Simulation summary

| Formula | Space group | System | Functional | Remark | Result |
|---|---|---|---|---|---|
| Y2SiO4(CO3) | P-1 | (010) facet, outermost layer O (out of OC), subsurface C (out of OC) and O, from the bulk band edges | HSE06 | - | electron affinity 1.96 eV |
| Na2PdO2 | Immm | interstitial Na | r²SCAN with HSE06 band edges | further charges may be stable | unpaired electrons (charge +1) 0.00; unpaired electrons (charge 0) 1 |
| hafnium(IV) sulfide | R-3m | N-on-S substitution (NS), 6c position, (x, y, z) = (0, 0, 0.21), growth chemical potentials minimizing the defect's E_form | r²SCAN+rVV10 with HSE06 band edges | further charges may be stable | formation energy with Fermi level in mid gap 1.16 eV |
| Zr3Ti2Ga3 | P63/mcm | dilute Mn impurity | r2SCAN | it replaces Ga; with a chemical potential of -1.44 eV for the replaced atom | heat of solution from its element 0.13 eV |
| HfO2 | Pca21 | Al on Hf's site next to Y on Hf's site | r2SCAN | the host may rearrange around Al_Hf–Y_Hf(+2); the host may rearrange around Al_Hf(+1); the host may rearrange around Y_Hf(+1) | binding energy (positive if they attract) (Al_Hf(+1) + Y_Hf(+1) → Al_Hf–Y_Hf(+2)) 0.87 eV |
| CuGePS(01-12) | R3m | outermost layer CuGe, subsurface PS | r2SCAN | - | work function 5.23 eV |
| Bi3PdO7(110) | C2221 | outermost layer 2 O, subsurface 2 O and 2 Bi | r2SCAN | - | work function 6.10 eV |
| wolframite-type gallium orthotantalate | - | antisite Ga on the Ta sublattice (GaTa) | HSE06 | further charges may be stable | transition level above valence band (+3/+2) 1.06 eV; transition level below conduction band (+3/+2) 4.13 eV; transition level above valence band (+2/+1) 1.35 eV; transition level below conduction band (+2/+1) 3.83 eV; transition level above valence band (+1/-1) 1.46 eV; transition level below conduction band (+1/-1) 3.73 eV |
| Mg4RhCu(100) | I422 | outermost layer half a layer of RhCu, subsurface 2 Mg | r2SCAN | - | outer atoms move out from slab middle (Rh) -0.21 Å; outer atoms move out from slab middle (Cu) -0.08 Å |
| Ta5Se8(20-1) | C2/m | outermost layer half a layer of Ta, subsurface Se | r2SCAN | - | work function 4.13 eV |
| BaZn2F6(10-11) | P-31m | outermost layer F, subsurface F and Zn | r2SCAN | - | outer atoms move out from slab middle (F) -0.06 Å |
| K2CoCl4 | P21/c | (100) surface, ending in K over Cl, from the bulk band edges | r²SCAN+U+rVV10 | - | electron affinity 2.37 eV |
| D023 MnPd3(101) | I4/mmm | outermost layer Pd, subsurface Pd, Pd, Pd and Pd | r2SCAN | - | work function 4.80 eV |
| ZrTiBi(001) | I4/mmm | outermost layer Zr, subsurface Bi | r2SCAN | - | work function 3.18 eV |
| CsSmSiS4 | P212121 | Cs-site vacancy (VCs) | r²SCAN+rVV10 with HSE06 band edges | further charges may be stable; 4f levels left out | transition level above valence band (0/-1) 0.69 eV; transition level below conduction band (0/-1) 3.13 eV |
| TbPt2Si(101) | Pnma | outermost layer Tb, subsurface Tb and Pt2Si | r2SCAN | - | outer atoms move out from slab middle (Tb) -0.14 Å |
| ordered MgSn0.5Si0.5As2 | I-4 | - | r²SCAN+rVV10 with HSE06 band edges | - | p type limit above valence band 0.44 eV; n type limit below conduction band 0.25 eV |
| BaZrO3 | Imma | (101) surface, ending in BaO over ZrO2, from the bulk band edges | HSE06 | - | electron affinity -0.08 eV |
| alpha-BBO (barium metaborate) | - | (10-17) facet, outermost layer O, subsurface O (out of BO), B, BaO2, B (out of BO) and 2 O | r2SCAN | - | surface energy 0.47 J/m2 |
| TiSnO3 | P21/m | hole trapped by its own lattice distortion | r²SCAN+rVV10 | - | trapping energy 0.30 eV; level above valence band 1.20 eV; distortion energy 0.90 eV; hopping barrier 0.20 eV |
| cubic calcium titanium trioxide(210) | Pm-3m | outermost layer TiO2, subsurface CaO and, on the other side, outermost layer CaO, subsurface TiO2 | r2SCAN | - | mean surface energy 1.22 J/m²; filled surface states above valence top 0.26 eV; mean tensile surface stress averaged over directions 1.8 N/m |
| orthorhombic dibarium silicate | Pnma | interchange of one Ba atom and one Si atom, charge: 0 | r2SCAN | ends as another defect, in which an exchanged atom lies far from the site that it was given | energy to exchange two nearby atoms 12.17 eV |
| BiRuSbO6(10-10) | P-31c | outermost layer Sb (out of RuSb), subsurface half a layer of O, half a layer of O, Ru (out of RuSb) and Bi2O4, from the bulk band edges | r2SCAN | - | ionization energy 5.25 eV |
| vanadia | Cc | Cl-on-O substitution (Cl_O), 4a position with (x, y, z) = (0.52, 0.16, 0.02) | HSE06 | - | transition level above valence band (+1/0) 1.68 eV; transition level below conduction band (+1/0) 1.29 eV |